Computed values

Calculations on the (100) surface of Heusler Fe2TiSn (terminated by 2 Fe, with TiSn beneath) with r2SCAN yield a work function Φ of 3.98 eV.
Calculations on the (0001) surface of Ti2In2N (#166) (In-terminated, with Ti beneath) with r2SCAN yield a work function Φ of 3.97 eV.
With r2SCAN, we obtain for the (010) surface of Sr3Ga3Al (#12) (Sr3Ga3Al-terminated, with Sr3Ga3Al beneath) a work function Φ of 3.07 eV.
With r2SCAN+rVV10, we obtain for the (100) surface of BiSn3Se6 (#11) (Sn-terminated, with Se and SnSe beneath) a work function Φ of 4.90 eV.
Calculations on the (123) surface of YSc5In6 (#71) (YSc5In6-terminated, with YSc5In6 beneath) with r2SCAN yield a work function Φ of 3.90 eV.
With r2SCAN, we obtain for the (11-21) surface of YMgIn (#189) (terminated by 2 In, with 2 Y beneath) a work function Φ of 3.96 eV.
With r2SCAN, we obtain for the (001) surface of TaNiP (#62) (Ta-terminated, with P beneath) a work function Φ of 4.08 eV.
With r2SCAN, we obtain for the (001) surface of Ni5O4(AsO4)2 (#12) (terminated by 3 O, with As beneath) a work function Φ of 6.81 eV.
With r2SCAN, we obtain for the (110) surface of ordered Zr0.5Ti0.5N (#123) (ZrTiN2-terminated, with ZrTiN2 beneath) a work function Φ of 2.25 eV.
Calculations on the (110) surface of Ti3AuH3 (#223) (Au-terminated, with TiH beneath) with r2SCAN yield a work function Φ of 4.55 eV.
With r2SCAN, we obtain for the (0001) surface of Y3FeGa3Ge2 (#189) (Ga3Ge2-terminated, with Y3Fe beneath) a work function Φ of 4.76 eV.
With r2SCAN, we obtain for the (001) surface of SrPdGe3 (#107) (terminated by half a layer of Sr, with Ge beneath) a work function Φ of 2.67 eV.
With r2SCAN, we obtain for the (100) surface of L12 scandium trialuminide (#221) (terminated by 2 Al, with ScAl beneath) a work function Φ of 4.41 eV.
Calculations on the (101) surface of ScMn2Ga5 (#139) (Ga-terminated, with Mn beneath) with r2SCAN yield a work function Φ of 4.60 eV.
Calculations on the (100) surface of Sc2Ni (#227) (terminated by 4 Sc, with Sc beneath) with r2SCAN yield a work function Φ of 3.13 eV.
Calculations on the (101) surface of Mn3Co4Si (#139) (Mn-terminated, with Co, Mn, Co and Mn beneath) with r2SCAN yield a work function Φ of 4.05 eV.